The recoil ejection of N from the surface of N-modified Cu(111) (18.2 N nm⁻² added to the bare surface) (one trajectory with 6.513 eV imparted along the outward normal to the topmost atom, N, held to the surface by 4 N-Cu bonds, 0.66 nm² surface cell at 0 K) was studied in r2SCAN molecular dynamics, where its vertical rise Δz of N at 76.19 fs equals 3.52 angstrom.
The recoil ejection of N from the surface of bare β-Mo2N(001) (kick along the outward normal to the N atom, which has 5 N-Mo bonds to the surface and is outermost, 1.44 nm² cell at 0 K, one trajectory after a recoil of 8.748 eV) was studied in r2SCAN molecular dynamics, where its vertical rise Δz of N at 5 fs equals 0.54 angstrom, its vertical rise Δz of N at 10.57 fs equals 1.07 angstrom, its vertical rise Δz of N at 16.21 fs equals 1.51 angstrom, its vertical rise Δz of N at 25.56 fs equals 2.03 angstrom, its vertical rise Δz of N at 39.62 fs equals 2.55 angstrom and its vertical rise Δz of N at 56.46 fs equals 3.01 angstrom.